Simulation summary

## K6MgO4 (space group P63mc)
strained cells' stresses (r2SCAN) results
longitudinal modulus, as AMSET was given it: 66 GPa

## Cs2LiBiBr6 (space group P-3m1), temperature: 300, bands: hse06, carriers: holes, doping: 19
strained cells' stresses (r2SCAN+rVV10) results
longitudinal modulus, as AMSET was given it: 23 GPa

## Ag3TaTe4 (space group P-43m), temperature: 300, bands: hse06, carriers: electrons, doping: 19
strained cells' stresses (r2SCAN) results
longitudinal modulus, as AMSET was given it: 33 GPa

## CsInO2 (space group R-3m), temperature: 300, carriers: electrons, doping: 20
r2SCAN meta-GGA results
longitudinal modulus, as AMSET was given it: 156 GPa